At the r2SCAN+U level, MnFeP4O12 in #15 shows an O 2p orbital occupancy per atom of 4.9 and an O 2p-band center vs. VBM (occupied states) of -4.90 eV.
According to DFT-r2SCAN, Pa8ZrS17 in C2/m has a calculated band gap of the insulating spin channel of 1.82 eV.
According to DFT-r2SCAN, K2PdF5 in P4/mmm has a magnetization M of 0.00 μB/atom.
According to DFT-r2SCAN, YbNiIn2 in #63 has a density of states at the Fermi energy of 0.86 per eV per atom.
At the DFT-r2SCAN level, AgTaS3 in #63 shows a σ_abs/V for a small spherical nanoparticle in water at λ = 400–700 nm of 5.4 μm²/μm³ and a σ_abs/V for a small spherical nanoparticle in water at λ = 700–1350 nm of 1.5 μm²/μm³.
According to DFT-r2SCAN, Cs4RbPu3O12 in #139 has a ΔEf of -2.44 eV/atom.
At the DFT-r2SCAN level, K2Mg(SeO3)2 in #166 shows a magnitude of CQ(O) of 8.41 MHz and a highest nuclear quadrupole resonance frequency of oxygen of 2.52 MHz.
According to DFT-r2SCAN, Ru3Rh3Pt in P63/m has a volume per atom of 13.9 A^3/atom.
At the r2SCAN+rVV10 level, Ca2YHfSb4 in P2/m shows an Y-site Vzz of -1.16 ×10²¹ V/m², an electric field gradient asymmetry η at the yttrium nucleus of 0.81, a Hf-site Vzz of -3.91 ×10²¹ V/m², an electric field gradient asymmetry η at the hafnium nucleus of 0.68, a magnitude of CQ(Hf) of 319 MHz and a highest nuclear quadrupole resonance frequency of hafnium of 65.0 MHz.
According to r2SCAN+rVV10, Ca3Y3ScSe8 in #166 has an intraband plasma frequency of 3.15 eV, a Fermi-surface rms average of vF of 5.93 ×10⁵ m/s, an electrical resistivity times electron MFP of 29.8 ×10⁻¹⁶ Ω m², a minimum plasma frequency of 2.89 eV, a largest intraband plasma frequency of 3.28 eV and a resistivity × MFP along the best axis of 28.5 ×10⁻¹⁶ Ω m².
At the DFT-r2SCAN level, SrAgGe2 in #11 shows an intraband plasma frequency of 3.33 eV, a Fermi-surface rms average of vF of 6.43 ×10⁵ m/s, an electrical resistivity times electron MFP of 29.8 ×10⁻¹⁶ Ω m², a minimum plasma frequency of 2.00 eV, a largest intraband plasma frequency of 4.58 eV and a resistivity × MFP along the best axis of 16.5 ×10⁻¹⁶ Ω m².
At the r2SCAN+U level, Sr2SmCu2GaO7 in #46 shows a Ga 4p orbital occupancy per atom of 0.8, a Ga 4p-band center vs. VBM (occupied states) of -3.20 eV, an O 2p orbital occupancy per atom of 5.1 and an O 2p-band center vs. VBM (occupied states) of -2.38 eV.
According to r2SCAN+U, MgMnO2 in #227 has a Mn 3d orbital occupancy per atom of 5.2, a Mn 3d-band center vs. VBM (occupied states) of -2.71 eV, an O 2p orbital occupancy per atom of 5.4 and an O 2p-band center vs. VBM (occupied states) of -3.76 eV.
According to DFT-r2SCAN, Ba2SrOsO6 in #87 has a magnitude of CQ(Sr) of 6.28 MHz and a highest nuclear quadrupole resonance frequency of strontium of 1.05 MHz.
According to DFT-r2SCAN, Au2BiAs in #166 has a Bi-site Vzz of 4.18 ×10²¹ V/m², an electric field gradient asymmetry η at the bismuth nucleus of 0.00, a magnitude of CQ(Bi) of 42.7 MHz, a highest nuclear quadrupole resonance frequency of bismuth of 7.11 MHz, an As-site Vzz of 1.61 ×10²¹ V/m² and an electric field gradient asymmetry η at the arsenic nucleus of 0.00.
According to r2SCAN+rVV10, GeH3Cl in Cmc21 has a calculated lowest direct bandgap of 5.23 eV.